Computed values

| Crystal | System | Theory | Remark | Bader charge of Zr (ground state) [e] | Bader charge of Zr (with the core hole, counting its charge) [e] |
|---|---|---|---|---|---|
| hydroxylated monoclinic ZrO2(-111), with 4.5 bridging OH per nm² | surface Zr atom (bonded to 6 O; 1.4 Å below the adsorbate-free surface's top heavy atom) beside intact adsorbed acetic acid, coverage 0.75 per nm² | r2SCAN on r2SCAN+rVV10 geometries | at best metastable, as a reacted form is lower; a bond of the surface opens | 2.64 | 2.68 |